[r2SCAN+rVV10] bare Ru(0001) slab, TaCl5 adsorbed on a full inhibitor layer of (dimethylamino)trimethylsilane (bound by SiMe3(NMe2) → SiC5H14N* + ½ H2; 1.9 per nm²), 1.57 nm² surface unit cell (remark: it binds more strongly between the inhibitors; the adsorbed precursor is ionized, so this holds only at about one per cell): d_min(Cl_molecule–H_inhibitor) = 2.78 angstrom, z(Ta, precursor) − z(top heavy atom, undisturbed layer) = 2.1 angstrom, sum of the Bader net atomic charges over the adsorbed molecule = -0.46 e
[r2SCAN+rVV10] bare cubic TaN(100), distorted, HfCl4 adsorbed on a full inhibitor layer of aniline (bound by aniline → C6H6N* + ½ H2; 3.9 per nm²), 1.54 nm² cell (remark: its electronic state is in doubt; the ideal slab's distortion is peculiar to this cell): d_min(Cl_molecule–H_inhibitor) = 2.51 angstrom, d_min(Hf_molecule–C_inhibitor) = 2.78 angstrom, z(Hf, precursor) − z(top heavy atom, undisturbed layer) = 1.2 angstrom, sum of the Bader net atomic charges over the adsorbed molecule = -0.19 e
[r2SCAN+rVV10] bare Co(0001) slab, MoCl5 adsorbed on a full inhibitor layer of butanethiol (bound by BuSH → C4H9S* + ½ H2; 6.1 per nm²), 1.47 nm² surface unit cell (remark: the adsorbed precursor is ionized, so this holds only at about one per cell): d_min(Cl_molecule–H_inhibitor) = 2.83 angstrom, z(Mo, precursor) − z(top heavy atom, undisturbed layer) = 3.5 angstrom, sum of the Bader net atomic charges over the adsorbed molecule = -0.55 e
[r2SCAN+rVV10] W(110), with half a layer of O in threefold hollows (2×1), MoCl5 adsorbed on a full inhibitor layer of butanethiol (bound by BuSH → C4H9S* + ½ H2; 5.3 per nm²), 1.70 nm² cell (remark: the adsorbed precursor is ionized, so this holds only at about one per cell): d_min(Cl_molecule–H_inhibitor) = 2.81 angstrom, z(Mo, precursor) − z(top heavy atom, undisturbed layer) = 1.9 angstrom, sum of the Bader net atomic charges over the adsorbed molecule = -0.68 e